First-principles data

compound & symmetry & theory & result \\
\hline
Zr$_2$YP$_3$ & Immm, no. 71 & r²SCAN & unscreened intraband plasma energy 5.23 eV; smallest principal value of unscreened ħω_p 4.66 eV; lowest plasmon energy ħω_pl 17.94 eV; solar absorptance α$_s$ (opaque) 49 %; luminous transmittance of a 10 nm thick film 47 %; width of the photon-energy range with hyperbolic dispersion 0.00 eV \\
InY$_5$ & P4/mmm, no. 123 & r²SCAN & unscreened intraband plasma energy 2.94 eV; smallest principal value of unscreened ħω_p 1.07 eV; lowest plasmon energy ħω_pl 12.32 eV; solar absorptance α$_s$ (opaque) 46 %; luminous transmittance of a 10 nm thick film 31 %; width of the photon-energy range with hyperbolic dispersion 0.00 eV \\
Zn$_2$Cu$_8$Si & C2/m, no. 12 & r²SCAN & unscreened intraband plasma energy 7.39 eV; smallest principal value of unscreened ħω_p 6.94 eV; lowest plasmon energy ħω_pl 13.91 eV; localized surface plasmon resonance quality factor −ε$_1$/ε$_2$ at 633 nm 2.4; solar absorptance α$_s$ (opaque) 21 %; luminous transmittance of a 10 nm thick film 45 % \\
Sr3Al2TiO9 & P-3m1 & r²SCAN & unscreened intraband plasma energy 2.11 eV; smallest principal value of unscreened ħω_p 1.85 eV; lowest plasmon energy ħω_pl 1.46 eV; extent of the optically clear region above the plasmon energy 2.48 eV; solar absorptance α$_s$ (opaque) 69 %; luminous transmittance of a 10 nm thick film 93 % \\
CoNiP & Pnma & r²SCAN & unscreened intraband plasma energy 2.31 eV; smallest principal value of unscreened ħω_p 2.26 eV; lowest plasmon energy ħω_pl 22.38 eV; solar absorptance α$_s$ (opaque) 46 %; luminous transmittance of a 10 nm thick film 24 %; width of the photon-energy range with hyperbolic dispersion 0.00 eV \\
Sr2Rh3PdGa4 & P-4m2 & r²SCAN & unscreened intraband plasma energy 3.83 eV; smallest principal value of unscreened ħω_p 3.03 eV; lowest plasmon energy ħω_pl 12.66 eV; localized surface plasmon resonance quality factor −ε$_1$/ε$_2$ at 633 nm 0.55; solar absorptance α$_s$ (opaque) 36 %; luminous transmittance of a 10 nm thick film 31 % \\
ZrS & P63/mmc & r²SCAN & unscreened intraband plasma energy 3.76 eV; lowest plasmon energy ħω_pl 20.32 eV; localized surface plasmon resonance quality factor −ε$_1$/ε$_2$ at 633 nm 0.14; solar absorptance α$_s$ (opaque) 44 %; luminous transmittance of a 10 nm thick film 27 %; width of the photon-energy range with hyperbolic dispersion 0.00 eV \\
Al$_2$MnSc$_6$ & P$\bar{6}$2m, no. 189 & r²SCAN & unscreened intraband plasma energy 2.47 eV; smallest principal value of unscreened ħω_p 1.42 eV; lowest plasmon energy ħω_pl 13.61 eV; localized surface plasmon resonance quality factor −ε$_1$/ε$_2$ at 633 nm 0.04; solar absorptance α$_s$ (opaque) 46 %; luminous transmittance of a 10 nm thick film 34 % \\